| Compound | Case | Functional | Remark | Result |
|---|---|---|---|---|
| uncovered (0001) face of ruthenium | surface Ru atom (bonded to 9 Ru, and to Cl of the adsorbate; level with the adsorbate-free surface's top heavy atom; one of 2 alike) beside intact adsorbed Si(nPr)Cl3, adsorbate coverage of 0.99 per nm² | RPBE ΔSCF on r2SCAN+rVV10 geometries | its lab check passed, but had no case like this; at best metastable, as a reacted form is lower | Fermi-referenced Ru 3d5/2 XPS binding energy calibrated to a single measured peak 279.69 eV; Ru 3d5/2 binding energy shift relative to the substrate peak -0.30 eV |
| clean RuAl(110) | surface Ru atom (bonded to 6 Al and 4 Ru, and to 2 Cl of the adsorbate; 0.1 Å above the adsorbate-free surface's top heavy atom) beside reacted PCl3 (split into P (on Al and Ru) and 3 × Cl (on Al and Ru)), adsorbate coverage of 1.00 per nm² | r2SCAN ΔSCF on r2SCAN+rVV10 geometries | its lab check passed, but had no case like this; its calibration, in a metal, may not carry over; other products may be lower | Fermi-referenced Ru 3d5/2 XPS binding energy calibrated to a single measured peak 278.75 eV |